Computed values

## H interstitial in amorphous InGaZnO₄ (cooling rate 3 K/ps), 168-atom sample no. 2, Fermi level at the conduction band minimum, against ½H2
HSE06 (relaxed in HSE06) results
remark: a learned potential made the glass; the activation energy is too high, to judge by measurements
formation energy of the most stable site plus percolation barrier for migration, charge +1: 0.39 eV

## H interstitial in amorphous In-W-O (In:W = 5:1), 165-atom sample no. 6, Fermi level at the conduction band minimum, against ½H2
DFT-HSE06 results
remark: a learned potential made the glass; the activation energy is too high, to judge by measurements on In-Ga-Zn oxides
formation energy of the most stable site plus percolation barrier for migration, charge +1: 0.56 eV